formula  symmetry  functional  remark  ω_max(Γ) [1/cm]
YSc2Pd4In  R-3m  MACE-MPA-0 (machine-learned potential)  without LO-TO splitting  171
cubic RuFeRhGa  #216  r2SCAN meta-GGA  without LO-TO splitting  238
monoclinic FrGaS2  #15  PET-MAD-S 1.6 (machine-learned potential)  without LO-TO splitting  381
orthorhombic HgZn2S2Te  #44  PET-MAD-S 1.6 (machine-learned potential)  without LO-TO splitting  303
orthorhombic Ca2ZnO3  #36  SevenNet-l3i5+D3(BJ) (machine-learned potential)  without LO-TO splitting  523
cubic TaNbMoMn  #216  SevenNet-0 (machine-learned potential)  without LO-TO splitting  154
tetragonal WRu4Al3  #139  MACE-MPA-0 (machine-learned potential)  without LO-TO splitting  330
cubic NaCdAs  #216  DFT-LDA  without LO-TO splitting  217
tetragonal Ti5CrRh4  #123  r2SCAN meta-GGA  without LO-TO splitting  329
tetragonal Rh4Co5  #139  GGA-PBEsol  without LO-TO splitting  267
rhombohedral GeSb2Se2Te2  #166  MACE-MPA-0 (machine-learned potential)  without LO-TO splitting  163
trigonal Cu2FeAlO4  #164  GGA-PBEsol  doubtful; without LO-TO splitting  775
LaPtPdGa2  P4/nmm  PET-OMat-S (machine-learned potential)  without LO-TO splitting  211
tetragonal LaPdAuGe2  #129  PET-MAD-S 1.6 (machine-learned potential)  without LO-TO splitting  225
tetragonal La5Ag4Cu  #123  PET-MAD-S 1.6 (machine-learned potential)  without LO-TO splitting  110
rhombohedral CoPtNiAl  #160  EAM (force field)  doubtful: it relaxed to a cell whose proportions differ from the given one's by over 8%; without LO-TO splitting  303